With PBEsol on HSE06 geometries, we obtain for a Cr substitutional (Cr_Si) in Si-I (charge -1, spin 3/2, about C3v symmetry, nucleus: Si with 3 Si at 2.32 Å and 1 Cr at 2.43 Å, 2.43 Å from the atom with the most spin) (remark: the isotropic part lacks core polarization) an isotropic ²⁹Si hyperfine coupling a of 30.4 MHz and an axial ²⁹Si hyperfine coupling b (A∥ = a + 2b) of 0.97 MHz.